DFT results

mBEEF gives a neutral Nb vacancy (site 5 of 5) in Nb12Pd3In in Pmmm (32-atom cell, from the pure elements) (remark: doubtful: it includes the strain energy of another functional's geometry) a formation energy of 2.44 eV.
rMS-RPBEl gives B2 CoSi a density of states within about 0.4 eV of the Fermi level of 0.536 states/eV per atom, a spin polarisation near the Fermi level of -62.42 % and a largest spin moment on one atom of 0.884 μB.
r²SCAN gives a manganese substitutional on iridium in Ca2 Ir1 Rh3 in R3̄m, No. 166 (site fraction 1/4) a lattice constant a of 5.379 Å, a lattice constant c of 12.79 Å, a mean distance from the doped site to its 6 nearest neighbours of 2.643 Å and a change in volume per atom of 0.520 %.
HISS gives the neutral boron vacancy in B2 Co3 Sr1 in P6/mmm, No. 191 (cell size N_atoms = 36) a density of states within about 0.4 eV of the Fermi level of 0.206 states/eV per atom.
HSEsol predicts that Cd1 Hg1 Mg2 Se4 (112̄0) in P3m1, No. 156 (10.7 Å thick) has an ionization energy of 6.23 eV.
GGA-PBEsol predicts that the neutral nitrogen vacancy (3-fold site) in Fe2 Li1 N3 Sr2 in C2/c, No. 15 (32-atom supercell, elemental reference states) has a formation energy of 2.69 eV.
r²SCAN gives Ba3SrSnS5 in Cm (remark: doubtful) a reflectance at 589 nm of 25.05 %, a refractive index at 589 nm of 2.070 and an extinction coefficient at 589 nm of 1.274.
GGA-PBEsol gives Au4 Fe1 (101) in I4/mmm, No. 139 (8.4 Å thick) a density of states within about 0.2 eV of the Fermi level of 0.632 states/eV per atom, a spin polarisation near the Fermi level of -43.46 % and a largest spin moment on one atom of 3.068 μB.